According to DFT (r2SCAN), Ba2AlTaO6 (Fm-3m) (remark: without LO-TO splitting) has a top zone-centre optical mode of 785 1/cm.

At the DFT (PBEsol) level, SrOs2O6 (P-31m) shows a bulk modulus B of 100 GPa.